compound; space group; case; method; surface formation energy [J/m²]
Ca2CdSb2(010) surface; Pnma; 6.9 Å film; PBEsol; 0.86